Calculations on KAu3S2 (C2/m) with DFT-PBE yield an average volume per atom of 28 Å^3/atom.
With optB88-vdW, we obtain for tetragonal Ba3O7Ru2 (I4/mmm) (remark: doubtful: it includes the strain energy of another functional's geometry) a formation energy of -2.2 eV atom⁻¹.
Experimentally, unstrained Cl3CsTl (double perovskite) has a band gap of 2.5 eV (indirect). Calculations on cubic Cl3CsTl (Fm-3m) (+2% uniaxial strain along [110]) with DFT (LDA) yield a theoretical E_gap of 0.9 eV.
Calculations on trigonal Bi6SeTe5 (P3m1) with PW91 (remark: doubtful: the gap is so narrow that the bands may be crossed or inverted) yield a theoretical E_g^dir of 0.069 eV.
With DFT-PBE, we obtain for a sheet of Sb2Se2Te a lowest zone-center optical phonon frequency (negative if imaginary) of 51.24 1/cm.
Calculations on Sr2CaF6 (Immm) (at 5 GPa) with SevenNet-l3i5 (machine-learned potential) yield an average volume per atom of 15 Å^3/atom.
With DFT-PBE, we obtain for alpha-P2Zn3 (P42/nmc) (+0.8% biaxial strain in the (001) plane) an ε_⊥ (normal to the (001) plane) of -0.856 %.
Calculations on tetragonal Fe2Ni3Pt3 (P-4m2) (-3% biaxial strain in the (001) plane, other dimensions held) with DFT-PBEsol yield a mean nearest-neighbour distance of 2.518 Å, a minimum distance from Pt to its nearest neighbors of 2.514 Å and a largest Pt–ligand distance in the first coordination shell of 2.642 Å.